Computed values

Within DFT-r2SCAN, Mg3Al14O24 (Cm) is found to have a B/G of 1.81, a vl of 9.83 km s⁻¹, a vt of 5.54 km s⁻¹, an average sound velocity of 6.17 km s⁻¹, a θD of 870 K and a glass limit of κ_lat of 2.6 W/mK.